Computed values

Q: What does r2SCAN+rVV10 give for AlN, layered hexagonal, buckling suppressed by constraint, Y dopant on 16.7% of cation sites (clamped to the wurtzite phase's (0001) plane at +2% biaxial strain, one quasi-random Al40Y8N48 cell)?
A: The volume per cation site is 21.24 Å³, the c/a ratio is 1.380 and the mean in-plane stress (positive if tensile) is -14.4 GPa.